## Ag1 B1 O2 in C2/c, (001) facet, t<sub>film</sub> = 9.5 Å
HSE06 hybrid DFT results
nearest-neighbor distance averaged over all atoms: 1.592 Å
slab thickness between the outermost nuclei: 8.847 Å
separation of the closest pair of atoms: 1.288 Å

## Al1 Cu2 Pt1 in I-4m2, Si<sub>Al</sub>, 1-in-8 replacement
HSE06 hybrid DFT results
remark: doubtful: it includes the strain energy of another functional's geometry
substitutional energy: 0.87 eV

## Pd4 Si1 in P4/nbm, (100) facet, t<sub>film</sub> = 11.0 Å
GGA-PBEsol results
density of electronic states g(E) within roughly 0.2 eV on either side of the Fermi level: 0.435 states/eV per atom

## Al1 La2 O1 Sr1 in P4/mmm, neutral V<sub>La</sub>, 30-atom cell, μ<sub>i</sub> = μ<sub>i</sub>(pure element)
SevenNet-l3i5 (machine-learned potential) results
formation energy: 0.79 eV

## Br3 Ca1 K1 in R-3
GGA-PBEsol results
formation energy: -2.06 eV atom⁻¹

## Mg1 S1 Se3 Zn3 in P3m1, (11-20) facet, t<sub>film</sub> = 4.0 Å
HSE06 hybrid DFT results
ionisation energy: 6.87 eV

## Au1 Ni1 Y1 in P2<sub>1</sub>/c, In<sub>Au</sub>, 1-in-8 replacement
r2SCAN meta-GGA results
density of electronic states g(E) within roughly 0.4 eV on either side of the Fermi level: 0.645 states/eV per atom

## Li1 O7 P2 Ti1 in P2<sub>1</sub>, Ge<sub>P</sub> (site 2 of 2), 1-in-8 replacement
HSE06 hybrid DFT results
remark: doubtful: it includes the strain energy of another functional's geometry
substitutional energy: 2.71 eV

## CuInSnSe4 in I-4
HSE06 hybrid DFT results
formation energy: -0.51 eV atom⁻¹

## Ag1 Ti1 Zn6 in P4/mmm, Sc<sub>Ti</sub>, 1-in-4 replacement
r2SCAN meta-GGA results
a-axis length: 4.095 Å
c-axis lattice parameter: 7.109 Å
average of the 12 shortest interatomic distances from the doping site: 2.816 Å
change in cell volume per atom: 1.337 %

## PbSn2HgTe4 in P2/m, neutral Pb-on-Hg antisite, 32-atom cell
r2SCAN+SOC results
density of electronic states g(E) within roughly 0.4 eV on either side of the Fermi level: 0.298 states/eV per atom

## Pt1 Te1 in R-3m, vanadium dopant on a Pt site, 1-in-14 replacement
rVV10 results
density of electronic states g(E) within roughly 0.4 eV on either side of the Fermi level: 0.542 states/eV per atom